- Ga4PAsBiSb (Pm): r2SCAN0 (remark: doubtful) calculated minimum direct band gap 0.518 eV
- vacancy-ordered double perovskite Rb2SeBr6 (Fm-3m), +2.4% uniaxial strain along [111], other dimensions held: TASK (remark: doubtful) effective mass of electrons 0.61 mₑ
- MoAu3Ni (C2/c): EAM (force field) volume per atom 16.0 A^3/atom
- CoCuAs (P4/nmm): PBEsol formation enthalpy -0.14 eV atom⁻¹
- okayamalite (Ca2B2SiO7): r2SCAN (remark: doubtful) harmonic mean of the directional hole effective masses 3.578 mₑ
- Lu3IrCo2 (P-3m1), cell parameters taken from Sc3IrCo2: PBEsol+DMFT maximum dynamically screened moment of a d shell in the paramagnetic state 0.323 μ_B, max. d-shell μ_inst 1.429 μ_B, effective mass enhancement 1.494
- Cd4MgHgBe2Te8 (Imm2), sheared by +1.2% between the [001] and [010] axes: PBEsol calculated electronic band gap 0.86 eV
- Hf4FeZn (P4/mmm): r2SCAN (remark: doubtful: it includes the strain energy of another functional's geometry) formation enthalpy -0.10 eV atom⁻¹
- K2MnS2 (Ibam), -0.75% uniaxial strain along [100]: r2SCAN calculated electronic band gap 1.93 eV
- Ag4SnSiS6 (Cm), sheared by +1.5% between the [100] and [010] axes: r2SCAN E(ε) − E(0) 0.222 meV per atom, shear stress σs 0.211 GPa
- CaMnWO6 (P312): PBEsol+SOC largest atomic spin magnetic moment 2.698 μ_B, largest magnitude of the atomic orbital moment μL 0.022 μ_B
- SrPb4Se4S (Immm), (100) plane strained biaxially by -3%, remaining dimensions unchanged: PBEsol calculated electronic band gap 0.51 eV
- UPt4Cu (F-43m): PET-OMat-S (machine-learned potential) (remark: without LO-TO splitting) maximum zone-center phonon frequency (no LO-TO splitting) 267 1/cm
- Cs2SeS2 (Cmc2_1), under uniaxial strain of -2% in the [001] direction: LDA calculated electronic band gap 1.06 eV
- WCrSi4C6 (P3m1): r2SCAN+SOC total magnetic moment per atom 0.17 μ_B/atom
- ZrSnMoO6 (Cm): PBEsol N(E) within ~0.2 eV of EF 0.202 states/eV per atom, spin polarization around the Fermi energy 55.92 %, largest atomic spin magnetic moment 1.534 μ_B